Compound & Space group & Case & Functional & Remark & Result \\
\hline
InAlSe3 & R-3c & - & PW91 & doubtful: it includes the strain energy of another functional's geometry & formation energy from the elements -0.54 eV/atom \\
Ag5CuSn2 & Pm & - & PET-OMat-S (machine-learned potential) & - & Hill shear modulus 15.61 GPa; polycrystalline Young's modulus (Hill) 43.79 GPa \\
Pb2SSe & Imma & - & PET-MAD-S 1.6 (machine-learned potential) & - & formation energy from the elements -0.69 eV/atom \\
AlBN2 & P3m1 & - & DFT-LDA & - & mean atomic volume 8.0 Å³ per atom \\
Re3MoS5Se3 & Pm & - & DFT-LDA & - & DOS near E_F (about ±0.4 eV) 0.370 states/eV per atom \\
TbCoNiP3 & I4/mmm & - & DFT (PBE) & - & mean atomic volume 14.4 Å³ per atom \\
WGe2 & I4/mmm & - & PBE+D3(BJ) & - & DOS near E_F (about ±0.2 eV) 0.283 states/eV per atom; average v_F 4.639 10⁵ m/s \\
Cr2SbP2 & P63/mmc & - & SevenNet-l3i5 (machine-learned potential) & doubtful: it includes the strain energy of another functional's geometry & formation energy from the elements 0.01 eV/atom \\
Rb2PtC2 & P-3m1 & - & DFT (PBEsol) & - & electron band mass 0.29 m_e \\
In2Ga3AlP6 & Cm & +1.5% uniaxial strain along [010] & PBE0@PBE & - & calculated E_g^dir 2.603 eV \\
Zr4V4W3Re & C2/m & -1% uniaxial strain along [100] & AM05 & - & calculated energy gap 0.00 eV \\
Ga2Al2PSb3 & Pm & - & DFT (PBEsol) & - & Debye temperature derived from elastic moduli 289.0 K \\